Calculated properties

Compound	Case	Functional	Remark	Result
aqueous [Hf(C4H2O4)(OH)2(H2O)5]	dodecahedral, singlet, ligand bound by 1 carboxyl O; ligand, in any protonation state: maleate	B3LYP-D4/C-PCM with no outer waters	-	bond length r(O-H) at the H bearing the most positive charge 0.973 Å; zero-point vibrational energy (ZPVE) 558.5 kJ mol⁻¹; ligancy of Hf 8
rutile tin dioxide	Fe interstitial, q = +3, spin state 2S = 5	PBEsol (partly with r2SCAN force constants) + T-matrix	not checked against measurements; the defect's scattering is probably a little low; a charged defect's resonance can depend on the cell's size; leaves out scattering by the defect's spin or reorientation; rough, as an atom is too loosely held to be harmonic	lowest frequency of resonant phonon scattering, identified from phase shifts, sharp or broad 1.1 THz
amorphous In-Ga oxide (In:Ga = 2:1)	O atom (bonded to 3 In and 1 Ga at 1.94 to 2.35 Å), defect-free, quenched sample 7	DFT-r2SCAN	such values missed their lab check; a learned potential made the glass	electric quadrupole coupling constant C_Q of the O-17 nucleus 3.48 MHz; EFG asymmetry parameter η 0.59
amorphous oxide with a metal composition of In:Ga:Zn = 4:1:1	Ga atom (bonded to 5 O at 1.83 to 2.15 Å), defect-free, melt-quenched sample 6	DFT-r2SCAN	such values missed their lab check; a learned potential made the glass	⁷¹Ga quadrupolar coupling constant C_Q -7.4 MHz; EFG asymmetry parameter η 0.57
clean RuO2(110) surface	ordered monolayer of the amine C8H19N (R-NH2 → RNH2*, R = octyl), 3.4 × 10¹⁴ molecules/cm², 2 per cell	r2SCAN+rVV10 on rev-vdW-DF2 geometries	not checked against measurements; r2SCAN+rVV10's magnetism here may be an artefact; without spin, though the layer may be magnetic	reaction energy per molecule relative to the uncoated surface and gas-phase molecules (negative = favorable) -2.61 eV
monoclinic gallium oxide	complex formed by a Ga-site vacancy and a H interstitial, 4-coordinate Ga site, mean Ga–O bond length 1.84 Å, spin-only moments 1 μB (charge +1) and 2 μB (charge 0), charge +1 in a higher-lying local minimum	HISS	may be a broken-symmetry spin state; one charge is never the lowest (negative U); the spin is unsure; such values missed their lab check	E_em for electron capture at q = +1 (vertical, if radiative) 2.31 eV; optical ionization energy (vertical) for electron detrapping from charge 0 5.23 eV
a-Al2O3/a-SiO2 stack	O vacancy with added H (charge +1; 1.1 Å into the amorphous Al2O3 from the interface; nearest its centre are H at 0.0 Å, Al at 1.7 Å and Al at 1.9 Å) in a stack	PBEsol on HSE06 geometries	atoms' shifts narrowly missed their lab check; one small model of the interface	initial-state O 1s core-level shift (CLS) in binding energy due to the defect for a single atom at 3.1 Å from its centre (lower in value of 2 inequivalent sites there) 0.61 eV; initial-state O 1s core-electron binding energy shift (ΔCEBE) induced by the defect on one atom lying 3.1 Å from its centre, the higher in value of 2 classes at that radius 0.70 eV; defect-induced Si 2p BE shift in the initial-state approximation (one atom, 3.2 Å from the defect center) 0.61 eV
lanthanum-doped R3m InGaZnO4 with a dopant concentration of 1.4×10²¹ cm⁻³ (11.1% of the zinc sites)	host crystal with unmixed Ga and Zn layers at its undoped r2SCAN lattice constants, regularly spaced neutral dopants, without spin-orbit effects	TASK on r2SCAN geometries	the same calculation in HSE06 missed its lab check	theoretical change in the gap between the host-like VBM and CBM on doping 0.185 eV